DFT results

At the r2SCAN level, Lu4N3 (space group I4/mmm) (on the lattice of Y4N3) shows a mean distance to the nearest neighbour of 2.399 Å and a mean distance from the Lu site to its first shell of neighbours of 2.445 Å.
At the PBEsol level, HfVCSi (space group Pmn21) (on the lattice of HfTiCSi) shows a mean distance to the nearest neighbour of 2.193 Å and a mean distance from the V site to its 6 nearest neighbours of 2.325 Å.
At the r2SCAN level, BaInAs (space group P3m1) (on the lattice of BaInSb) shows a mean distance to the nearest neighbour of 3.117 Å and a mean distance from the As site to its 3 nearest neighbours of 3.003 Å.
According to HSE06, CaZnP (space group C2/m, No. 12) (under uniaxial strain of +3% in the [010] direction, other dimensions fixed) has a mean distance to the nearest neighbour of 2.651 Å, a shortest distance from Ca to its first shell of neighbours of 2.878 Å and a longest distance from Ca to its first shell of neighbours of 3.291 Å.